Calculated properties

Formula, Space group, Case, Theory, Remark, "Resistivity times mean free path, ρλ (along c) [10⁻¹⁶ Ω m²]"
Co2Si3, P-3m1, -, DFT-PBEsol, -, 21.33
hexagonal TiCuPt, "P63/mmc, hexagonal", on the lattice of TiIrPt, DFT (r2SCAN), -, 5.693
hexagonal LaPt4Pd, "P-6m2, hexagonal", -, DFT (r2SCAN), -, 8.491
tetragonal Zr2InAlC, "P4/mmm, tetragonal", -, DFT-PBEsol, -, 10.24
rhombohedral BaSrAuGa, "R3m, rhombohedral", -, DFT-PBEsol, doubtful, 40.59
YScZn2Ga2, P-3m1, -, DFT (r2SCAN), -, 33.13
tetragonal Pt3CuAl2, "P4/mmm, tetragonal", -, DFT (r2SCAN), -, 25.92
Sc2GaAl3, R-3m, -, DFT (r2SCAN), -, 14.11
tetragonal HfPdNi2Ge2, "P4mm, tetragonal", +2% biaxial strain in the (001) plane, DFT-PBEsol, doubtful: two programs disagree under PBEsol, 15.06
tetragonal LaCoNiB2, "I-4m2, tetragonal", -, r2SCAN+rVV10, -, 10.43
hexagonal Ti2RuNiAl2, "P-6m2, hexagonal", -, DFT (r2SCAN), -, 10.19
trigonal PdNiAgIn2, "P3m1, trigonal", at 4 GPa, DFT-PBEsol, -, 10.88
hexagonal BaCdGe, "P63/mmc, hexagonal", on the lattice of BaAuGe, DFT (r2SCAN), -, 94.20
hexagonal NbCuAl, "P63/mmc, hexagonal", -, DFT (r2SCAN), -, 9.533
tetragonal NiCuAs, "P4/nmm, tetragonal", -, DFT (r2SCAN), -, 9.287
CoAl4, I4/mmm, -, DFT (r2SCAN), -, 11.52
tetragonal TaZnSi2, "P4/mmm, tetragonal", on the lattice of TaZnAl2, DFT-PBEsol, -, 6.083
trigonal LaYCu2Ga2, "P-3m1, trigonal", -, DFT (r2SCAN), -, 16.57
tetragonal BaAuInGe2, "I4mm, tetragonal", on the lattice of BaAuAlGe2, DFT (r2SCAN), -, 25.45
tetragonal BaIrRhP2, "I-4m2, tetragonal", -, DFT-PBEsol, doubtful, 15.11
Rh5Sn, R32, -, DFT (r2SCAN), -, 10.03
NbNi2Al, P4/mmm, -, r2SCAN+rVV10, -, 12.31
YAg3P, P4mm, on the lattice of YPt3P, DFT (r2SCAN), -, 19.05
hexagonal MgCd5, "P-62m, hexagonal", -, DFT-PBEsol, -, 10.32